Simulation summary

CdO (Fm-3m) by PBE+U => highest zone-centre vibration of the computed cell 425.7 cm⁻¹
cubic KO$_3$Ta by DFT-PBE => highest zone-centre vibration of the computed cell 854.4 cm⁻¹
MnSe (R-3m), under biaxial strain of +1% in the (11-20) plane by DFT-PBEsol => highest zone-centre vibration of the computed cell 171.8 cm⁻¹, largest spin moment on one atom 4.076 μB, energy relative to the unstrained cell 1.563 meV/atom, mean in-plane stress, positive in tension 1.335 GPa